First-principles data

Within PBE0@PBE, the (11-20) surface of Cd2SSe [P3m1] (6.3 Å film) is found to have an electron affinity of 3.46 eV.
Neutral interstitial sulfur (S_i) in HfS2 (hafnium disulfide) [P6_3mc, no. 186] (supercell of 24 atoms, under hafnium-rich conditions) was studied in PET-OMat-S (machine-learned potential) (remark: doubtful: it includes the strain energy of another functional's geometry), where its energy of formation equals 3.94 eV.
Co1 Fe2 Mn1 [P4mm, no. 99] was studied in r2SCAN meta-GGA, where its electronic density of states near the Fermi level (within about 0.2 eV) equals 0.887 states/eV per atom, its mean Fermi speed equals 2.790 10⁵ m/s, its spin polarization near the Fermi level equals -22.44 % and its maximum site-projected spin moment equals 3.072 μ_B.
The (100) surface of CoNiCu [C2/m] (12.2 Å film) was studied in DFT (PBE), where its calculated band gap equals 0.00 eV.
Within DFT (PBEsol), the (100) surface of MgZn4O5 [I-4] (3.6 Å film) is found to have an IP of 6.38 eV.
Within DFT (PBE), Hg1 K1 Sb1 [P-6m2, no. 187] (remark: doubtful) is found to have an electronic density of states near the Fermi level (within about 0.4 eV) of 0.084 states/eV per atom.
The (11-20) surface of W2CSi [P-6m2] (8.9 Å film) was studied in DFT (PBEsol), where its surface energy equals 2.86 J/m².
Within GFN1-xTB (tight binding), Al3 As1 Ga3 P5 [Cm, no. 8] is found to have a G_H of 34.85 GPa, a modulus of elasticity (Hill average) of 88.29 GPa, a highest Γ-point phonon frequency of the simulation cell of 395.1 cm^-1, an E_mix (ref. GaAlAs2 and GaAlP2, both P1) of -12.92 meV/atom, a Poisson's ratio (Hill) of 0.267 and a hardness (Vickers, empirical estimate) of 5.263 GPa.
Within DFT-LDA, a 2D sheet of Sb1 Se4 Ta1 [Cm, no. 8] (1-layer) is found to have a cleavage energy of 0.36 J/m².
Within DFT (PBE), Al1 N6 Sc3 Y2 [C2/m, no. 12] (remark: doubtful: the gap is so narrow that the bands may be inverted) is found to have a hole eff. mass (directional harmonic avg.) of 0.395 m_e.
Within DFT (PBEsol), Co2PdNi4 [C2/m] is found to have an electronic density of states near the Fermi level (within about 0.4 eV) of 1.352 states/eV per atom, a spin polarization near the Fermi level of -69.06 % and a maximum site-projected spin moment of 1.843 μ_B.
Ag3Zn [Pm-3m] was studied in vdW-DF, where its average volume per atom equals 18.3 Å3/atom.